compound; space group; system; method; remark; defect formation energy [eV]
Sr3BeN2O; P4/mmm; neutral missing beryllium atom, 28 atoms per supercell, pure elements as reference; PET-OMat-S (machine-learned potential); -; 4.66
Sr2Cu4ZnSi3; P-4m2; neutral copper interstitial, 30 atoms per supercell, pure elements as reference; HSE06; doubtful: it includes the strain energy of another functional's geometry; 1.36
H2Ti6O13; C2/m; neutral missing hydrogen atom, 42 atoms per supercell, pure elements as reference; r2SCAN; -; 3.16
PtNiAgAl3; P3m1; neutral Pt vacancy, 24-atom cell, from the pure elements; PET-OMAD-S (machine-learned potential); -; 1.26